Calculated properties

Compound & Functional & Remark & Segregation energy, E_seg, with respect to the most stable bulk site in Ru (negative for attraction) [eV] \\
\hline
Al diffusion along the (21-31) twin boundary in hcp Ru & PBEsol & the same calculation in r2SCAN missed its lab check & -0.66 \\